DFT results

## CaMg(CO$_{3}$)$_{2}$ (space group R32)
HSE results
calculated direct band gap: 7.34 eV
calculated density: 2.79 g/cm3
observed: CaMg(CO3)2 (dolomite, R-3): density = 2.8 g/cm³ (specific gravity)